Calculated properties

Compound, Case, Method, Remark, Result
a-InGaZnO4 at a low density of 5.53 g/cm³, "O atom (bonded to 1 In, 1 Ga and 2 Zn; to 1 In, 1 Ga and 1 Zn without the defect; 3.34 Å from the defect) at an O vacancy (charge 0; the missing O was bonded to 2 In and 1 Ga; nearest metals In at 1.5 Å, Ga at 1.7 Å, In at 2.5 Å, Zn at 3.2 Å and In at 3.5 Å)", HSE06 on r²SCAN geometries, "such values missed their lab check; a learned potential made the glass; the sign means little, as η is near 1", C_Q(¹⁷O) 2.88 MHz
amorphous InGaZnO_x (In/Ga/Zn molar ratio 5/1/3), "O atom (bonded to 1 In, 1 Ga and 1 Zn; to 2 In, 1 Ga and 1 Zn without the defect; 3.39 Å from the defect) at an O vacancy (charge +2; the missing O was bonded to 1 Ga and 2 Zn; nearest metals Zn at 2.4 Å, Ga at 2.5 Å, Zn at 2.7 Å, Zn at 3.0 Å and Zn at 3.4 Å)", r2SCAN meta-GGA, such values missed their lab check; a learned potential made the glass; includes a lasting rearrangement of the glass, C_Q(¹⁷O) 4.53 MHz; EFG tensor asymmetry 0.07
amorphous InGaZnO_x (In/Ga/Zn molar ratio 1/1/2), "O atom (bonded to 2 Ga and 1 Zn; 3.73 Å from the defect) at interstitial H (charge +1; as a hydroxyl; nearest metals Zn at 2.6 Å, In at 2.6 Å, In at 2.8 Å, Zn at 2.8 Å and Ga at 3.0 Å)", HSE06 on r²SCAN geometries, such values missed their lab check; a learned potential made the glass, C_Q(¹⁷O) 5.25 MHz
amorphous In2O3, "O atom (bonded to 4 In; 3.38 Å from the defect) at an O vacancy (charge 0; the missing O was bonded to 3 In; nearest metals In at 1.7 Å, In at 2.1 Å, In at 2.3 Å, In at 3.3 Å and In at 4.0 Å)", r2SCAN meta-GGA, such values missed their lab check; a learned potential made the glass; the structure isn't a minimum in HSE06; it may ionize in a larger cell, C_Q(¹⁷O) 2.32 MHz; EFG tensor asymmetry 0.37
a-In-Ga-O (cation ratio In:Ga = 1:1), "O atom (bonded to 1 In and 2 Ga; 3.32 Å from the defect) at an O vacancy (charge +2; the missing O was bonded to 3 In; nearest metals In at 1.9 Å, In at 2.3 Å, In at 2.4 Å, In at 3.1 Å and Ga at 3.2 Å)", r2SCAN meta-GGA, such values missed their lab check; a learned potential made the glass, C_Q(¹⁷O) 4.51 MHz; EFG tensor asymmetry 0.41
amorphous InGaZnO_x (In/Ga/Zn molar ratio 2/1/1), "O atom (bonded to 1 In and 4 Zn; to 1 In and 3 Zn without the defect; 3.06 Å from the defect) at an O vacancy holding one H (charge -1; as H on metal; the missing O was bonded to 3 In and 1 Zn; nearest metals In at 2.0 Å, In at 2.1 Å, Zn at 2.3 Å, In at 2.5 Å and Zn at 3.3 Å)", LAK on r²SCAN geometries, "such values missed their lab check; a learned potential made the glass; it may ionize in a larger cell; metals trap two of the electrons, and in HSE06 such forms are almost never as stable as charge +1; includes a lasting rearrangement of the glass", C_Q(¹⁷O) 1.75 MHz
amorphous InGaZnO_x (In/Ga/Zn molar ratio 3/1/2), "O atom (bonded to 1 Ga and 3 Zn; 3.36 Å from the defect) at an O vacancy holding one H (charge +1; as H on metal; the missing O was bonded to 3 In; nearest metals In at 2.1 Å, In at 2.2 Å, In at 2.6 Å, Zn at 3.3 Å and Zn at 3.5 Å)", r2SCAN meta-GGA, such values missed their lab check; a learned potential made the glass, C_Q(¹⁷O) -3.39 MHz; EFG tensor asymmetry 0.68
Ga2O3 with an amorphous structure, "O atom (bonded to 3 Ga at 1.87 to 1.99 Å), defect-free quenched configuration #1", r²SCAN with semicore states, "such values missed their lab check; a learned potential made the glass; the sign means little, as η is near 1", C_Q(¹⁷O) -3.09 MHz